Simulation summary

Mn-Pt-Ni compound Mn₂Pt₃Ni₃ in P1, No. 1 by r2SCAN => magnetic moment 0.00 μ_B/atom
NiGe₂F₆ in C2/m, No. 12 by revPBE0 => magnetic moment 0.22 μ_B/atom
CoC₄N₂H₄Br₂ in Cmmm, No. 65, at the lattice parameters of CoC₄N₂H₄Cl₂ by rVV10 => magnetic moment 0.08 μ_B/atom
La₂MnRu₃As₄ (lanthanum manganese ruthenium arsenide) in P-4m2, No. 115 by PBEsol => magnetic moment 0.26 μ_B/atom